Na2TaNbO6 (space group R-3) by DFT-PBEsol (remark: doubtful) → mh* (harmonic average over directions) 3.746 mₑ
rhombohedral BaCdF4 (space group R-3m) by DFT-PBEsol (remark: doubtful) → mh* (harmonic average over directions) 4.953 mₑ